Computed values

SevenNet-0 (machine-learned potential) predicts that CuFe3Ni3 in R3m, No. 160 has a Hill-averaged shear modulus GH of 40.65 GPa, a Hill-averaged Young's modulus of 111.9 GPa, a stiffness matrix element C11 of 230.6 GPa, a stiffness matrix element C12 of 105.3 GPa, a stiffness matrix element C13 of 88.10 GPa and a stiffness matrix element C33 of 345.7 GPa. MACE-MPA-0 (machine-learned potential) gives Mg2ZrSiO6 in R3, No. 146 a Hill-averaged shear modulus GH of 98.03 GPa, a Hill-averaged Young's modulus of 249.1 GPa, a stiffness matrix element C11 of 325.4 GPa, a stiffness matrix element C12 of 120.0 GPa, a stiffness matrix element C13 of 109.6 GPa and a stiffness matrix element C33 of 300.2 GPa. SevenNet-0 (machine-learned potential) gives Ca5Au4Mg in P4/mmm, No. 123 a Hill-averaged shear modulus GH of 14.81 GPa, a Hill-averaged Young's modulus of 39.48 GPa, a stiffness matrix element C11 of 61.53 GPa, a stiffness matrix element C12 of 33.90 GPa, a stiffness matrix element C13 of 31.34 GPa and a stiffness matrix element C33 of 44.76 GPa. DFT (PBEsol) gives YbPd2 in Fd-3m, No. 227 a Hill-averaged shear modulus GH of 46.93 GPa, a Hill-averaged Young's modulus of 124.6 GPa, a stiffness matrix element C11 of 164.7 GPa, a stiffness matrix element C12 of 97.76 GPa, a stiffness matrix element C44 of 58.88 GPa and a Voigt-Reuss-Hill Poisson ratio ν_VRH of 0.327. r2SCAN meta-GGA gives RaSnF6 in R-3 a Hill-averaged shear modulus GH of 24.57 GPa, a Hill-averaged Young's modulus of 61.37 GPa, a stiffness matrix element C11 of 82.21 GPa, a stiffness matrix element C12 of 19.78 GPa and a stiffness matrix element C13 of 13.97 GPa. PET-OMat-S (machine-learned potential) predicts that Fe3Co4Si in I4/mmm has a Hill-averaged shear modulus GH of 80.40 GPa, a Hill-averaged Young's modulus of 210.0 GPa, a stiffness matrix element C11 of 318.4 GPa, a stiffness matrix element C12 of 58.91 GPa, a stiffness matrix element C13 of 158.8 GPa and a stiffness matrix element C33 of 235.7 GPa. SevenNet-l3i5 (machine-learned potential) gives Rh2CoIn in I4/mmm, No. 139 (remark: doubtful: it relaxed to a cell whose proportions differ from the given one's by over 8%) a Hill-averaged shear modulus GH of 25.92 GPa, a Hill-averaged Young's modulus of 73.61 GPa, a stiffness matrix element C11 of 227.3 GPa, a stiffness matrix element C12 of 80.79 GPa, a stiffness matrix element C13 of 157.2 GPa and a stiffness matrix element C33 of 164.1 GPa. MACE-MPA-0 (machine-learned potential) predicts that PbBi2O6 in P-31m has a Hill-averaged shear modulus GH of 30.77 GPa, a Hill-averaged Young's modulus of 79.96 GPa, a stiffness matrix element C11 of 159.4 GPa, a stiffness matrix element C12 of 86.79 GPa, a stiffness matrix element C13 of 40.36 GPa and a stiffness matrix element C33 of 56.65 GPa.